| formula | space group | method | phonon-limited resistivity at 300 K [μΩ cm] |
|---|---|---|---|
| YHg₃ | P6₃/mmc | r2SCAN | 26.7 |